Computed values

According to r2SCAN with half a core hole, an O atom (neighbours Ga at 1.90 Å (which has 5 O), Ga at 1.91 Å (5 O), In at 2.16 Å (6 O), In at 2.26 Å (6 O)) in amorphous InGaZnO4 (defect-free, quenched sample 8, 1 eV broadening, energy scale calibrated to ZnO's measured peak) (remark: not checked against measurements; a learned potential made the glass) has a peak absorption cross section at the oxygen K edge (1st peak out of 2) of 1.11 Mb and a X-ray absorption cross-section σ at the 2nd of 2 O K-edge peaks of 1.17 Mb.

According to r2SCAN+rVV10, HfCl4 adsorbed on amorphous SiO2 (F: 4.1 nm⁻²) (intact molecule, surface coverage 0.69 nm^-2) (remark: one small patch, and a learned potential made the glass; the surface is metastable, as it has a lower form) has a surface distortion energy of 0.03 eV, an E_def(adsorbate) of 0.09 eV, an interaction energy (E_int) of the distorted fragments, adsorbate and surface of -0.74 eV, a nonlocal vdW term of the adsorption energy of -0.44 eV, a ΔE_ZPE on adsorption of 0.02 eV and a highest adsorbate harmonic frequency of 396 1/cm.